First-principles data

r²SCAN ΔSCF on r²SCAN+rVV10 geometries predicts that an F atom (bonded to C, and to Hf of the surface) of intact adsorbed hexafluorobutadiene on monoclinic HfO2(-111) fluorinated to 18.3 F atoms/nm² (surface coverage 0.76 nm⁻²) (remark: its lab check passed, but had no case like this; the surface is metastable, as it has a lower form) has a core-level F 1s binding energy (from the vacuum level of the adsorbate-free surface, calibrated to one measured line) of 693.47 eV.